DFT results

crystal, symmetry, system, functional, remark, A_iso(¹⁷⁷Hf) [MHz], ¹⁷⁷Hf dipolar HFC A_dip (A∥ = A_iso + 2A_dip) [MHz]
monoclinic hafnium oxide, #14, "substitutional Si on the Hf site adjacent to interstitial Li, charge 0, spin 1/2, about C1 symmetry, nucleus: Hf with 7 O at 2.04 to 2.24 Å, 3.37 Å from the atom with the most spin", PBEsol on HSE06 geometries, this charge is never the stable one; the isotropic part lacks core polarization, 13.8, 1.00
HfSiO4, I41/amd, "P on Si's site next to Y on Hf's site, charge -1, spin 1/2, about C1 symmetry, nucleus: Hf with 8 O at 2.08 to 2.28 Å, 3.45 Å from the atom with the most spin", r²SCAN on HSE06 geometries, this charge is never the stable one; the isotropic part lacks core polarization, -8.35, 0.28
alpha-quartz silica, #154, "substitutional Hf on the Si site adjacent to substitutional N on the O site, charge +1, spin 1, about C1 symmetry, nucleus: Hf with 5 O at 1.88 to 2.86 Å and 1 N at 2.33 Å, part of the defect, 2.33 Å from the atom with the most spin", r²SCAN on HSE06 geometries, the isotropic part lacks core polarization, -25.9, -0.49
ordered Hf0.5Zr0.5O2, #7, "substitutional Mg on the Hf site adjacent to interstitial H, polar orthorhombic phase, Hf and Zr in alternate (001) planes, charge 0, spin 1/2, about C1 symmetry, nucleus: Hf with 7 O at 2.02 to 2.27 Å, 2.27 Å from the atom with the most spin", PBEsol on HSE06 geometries, this charge is never the stable one; the isotropic part lacks core polarization, -12.6, -0.31